Computed values

Within PBE, tetragonal HfTiCN (P4/mmm, No. 123) (ε = +1.6% along [001], all other strain components zero) is found to have a calculated band gap Eg of 0.00 eV.
Within PBEsol, trigonal ordered Ge₀.₈₇₅Si₀.₁₂₅ (P3m1, No. 156) is found to have a lattice parameter a of 3.987 Å, a lattice parameter c of 13.10 Å, a mass density of 4.941 g/cc and a mean distance to the closest neighbouring atom of 2.441 Å.
rhombohedral RuPbAs₂ (R3m, No. 160) was studied in PBEsol, where its DOS near EF (about ±0.2 eV) equals 0.810 states/eV per atom and its average electron speed at the Fermi level equals 3.881 10⁵ m/s.
Within PBEsol, tetragonal Y₂Ba₃O₆ (I4/mmm, No. 139) is found to have a V/N of 18.2 Å³ per atom.